DFT results

compound & case & functional & remark & median lowest-site insertion energy E$_{ins}$ (5 cells, free-gas reference, negative = bound) [eV] \\
\hline
vitreous GeO$_{2}$ & one HF molecule & r2SCAN on r2SCAN+rVV10 geometries & not checked against measurements; a learned potential made the glass & -0.51 \\
amorphous TiSi2O6 & one CO molecule & rev-vdW-DF2 on r2SCAN+rVV10 geometries & not checked against measurements; a learned potential made the glass; in some cells counted from a lower form of the glass & -0.33 \\